ordered Hg0.2Cd0.8Te (No. 160) was studied in AMSET without the carriers' screening of phonons (r²SCAN's bands fitted to HSE06's, with spin-orbit coupling), where its POP share of the total hole scattering rate at 300 K (pure crystal) equals 94 %, its thermoelectric power factor (PF) anisotropy ratio, best/worst axis, with hole doping optimized for the best axis (AMSET, T = 300 K) equals 1.6, its maximum p-type power factor along the best axis at 300 K from AMSET equals 4.9 μW/(cm K²), its AMSET-predicted p-type electrical conductivity at a carrier density of 10¹⁹ cm⁻³ and T = 300 K equals 70 S/cm and its hole mobility at p = 10¹⁹ cm⁻³ and 300 K (AMSET) equals 44 cm²/(V s). Within Boltzmann equation in PBEsol, Y2O2Te (C2/c) (temperature: 300) is found to have an average phonon thermal conductivity at 300 K from Boltzmann transport with the PBEsol functional of 4.37 W/mK, a PBEsol Boltzmann-transport lattice thermal conductivity κ_l along the lowest-κ direction at 300 K of 1.84 W/mK, a lattice thermal conductivity anisotropy κ_max/κ_min at 300 K (PBEsol, BTE) of 3.10, a mean relative phonon linewidth at 300 K (BTE, PBEsol) of 1.88 % and a ratio of off-diagonal to total phonon thermal conductivity at 300 K in a PBEsol BTE calculation of 4.83 %. magnesium diselenite (MgSe2O5) (No. 60) was studied in r²SCAN, where its static dielectric constant ε_0 equals 8.7. In5SnSb3Te (No. 1) was studied in HSE06 with spin-orbit coupling where it matters, over all directions, where its CBM effective mass equals 0.02 mₑ.